ωB97X-D3(BJ) gives the reactant complex of the gas-phase protolysis Ta((CH3)3CN)(N(CH3)2)3 + CH3CH(CH3)OH → Ta(CH3CH(CH3)O)((CH3)3CN)(N(CH3)2)2 + HN(CH3)2 (multiplicity: singlet) an entropy at 298 K and 1 bar relative to the separated reactants of -176.1 J/(mol K) and a total Hirshfeld charge on the first reactant's atoms of 0.05 e. ωB97X-D3(BJ) predicts that an intermediate in the gas-phase ligand-exchange reaction RuF5 + SiH2I2 → RuF4I + SiH2FI (quartet, with both the old and the new bonds) has an entropy at 298 K and 1 bar relative to the separated reactants of -151.1 J/(mol K), a total Hirshfeld charge on the first reactant's atoms of -0.48 e and a net spin population on the first reactant's atoms of 2.05. ωB97X-D3(BJ) predicts that an intermediate of the gas-phase ligand exchange MoOF4 + Al(N(CH3)2)3 → MoO(N(CH3)2)F3 + Al(N(CH3)2)2F (singlet, with both the old and the new bonds) has an entropy at 298 K and 1 bar relative to the separated reactants of -186.2 J/(mol K) and a total Hirshfeld charge on the first reactant's atoms of -0.04 e. ωB97X-D3(BJ) gives the reactant complex (RC) for the ligand-exchange reaction NbI5 + Al(CH3)2Cl → NbClI4 + Al(CH3)2I in the gas phase (multiplicity: singlet) an entropy at 298 K and 1 bar relative to the separated reactants of -169.3 J/(mol K) and a total Hirshfeld charge on the first reactant's atoms of 0.30 e. ωB97X-D3(BJ) predicts that an intermediate of the gas-phase silylation Rh(hfac)(CO)2 + SiHCl3 → Rh(SiCl3)(CO)2 + Hhfac (singlet, whose only reacting bonds are the old Rh-O and the new Rh-Si; Hhfac: hexafluoroacetylacetone (enol), hfac: hexafluoroacetylacetonate) has an entropy at 298 K and 1 bar relative to the separated reactants of -158.4 J/(mol K), a Rh-H distance (additional bond between the two reactants) of 1.55 Å, a Rh-H Mayer bond order (additional bond between the two reactants) of 0.88 and a total Hirshfeld charge on the first reactant's atoms of 0.17 e. ωB97X-D3(BJ) gives the reactant complex (RC) for the ligand-exchange reaction Rh(CH3)F5 + Al(CH3)3 → Rh(CH3)2F4 + Al(CH3)2F in the gas phase (quartet spin state) (remark: a species has a lower, rearranged form; a species is a high-lying quartet, not what would really form) an entropy at 298 K and 1 bar relative to the separated reactants of -152.5 J/(mol K). ωB97X-D3(BJ) predicts that the reactant complex of the gas-phase abstraction Co(Me-amd)2 + OH → Co(CH3NC(CH2)NCH3)(Me-amd) + H2O (quintet; Me-amd: N,N'-dimethylacetamidinate) has an entropy at 298 K and 1 bar relative to the separated reactants of -128.8 J/(mol K), a Co-O distance (additional bond between the two reactants) of 1.79 Å, a Co-O Mayer bond order (additional bond between the two reactants) of 1.10, a total Hirshfeld charge on the first reactant's atoms of 0.23 e and a net spin population on the first reactant's atoms of 3.67. ωB97X-D3(BJ) gives the reactant complex of the gas-phase insertion MoH2(EtCp)2 + SiF2 → MoH(SiHF2)(EtCp)2 (multiplicity: singlet) an entropy at 298 K and 1 bar relative to the separated reactants of -172.6 J/(mol K) and a total Hirshfeld charge on the first reactant's atoms of 0.32 e. ωB97X-D3(BJ) gives an intermediate of the gas-phase ligand exchange GaHF2 + BH3 → GaH2F + BH2F (singlet, with both the old and the new bonds) an entropy at 298 K and 1 bar relative to the separated reactants of -137.9 J/(mol K), a Ga-B distance (additional bond between the two reactants) of 2.35 Å, a Ga-B Mayer bond order (additional bond between the two reactants) of 0.20 and a total Hirshfeld charge on the first reactant's atoms of 0.11 e. ωB97X-D3(BJ) gives the product complex of the gas-phase protolysis Rh(hfac)(CO)2 + HI → RhI(CO)2 + Hhfac (singlet; Hhfac: hexafluoroacetylacetone (enol), hfac: hexafluoroacetylacetonate) an entropy at 298 K and 1 bar relative to the separated reactants of -126.8 J/(mol K) and a total Hirshfeld charge on the first reactant's atoms of 0.13 e. ωB97X-D3(BJ) gives the encounter complex in the gas-phase protolytic reaction of Hf(OH)Cl3 with H2O yielding Hf(OH)2Cl2 and HCl (multiplicity: singlet) an entropy at 298 K and 1 bar relative to the separated reactants of -134.3 J/(mol K) and a total Hirshfeld charge on the first reactant's atoms of -0.20 e.